- orthorhombic VCoAs (Pnma): GGA-PBEsol bulk modulus 208 GPa
- Fe5Ni7 (P4/mmm): r²SCAN bulk modulus 201 GPa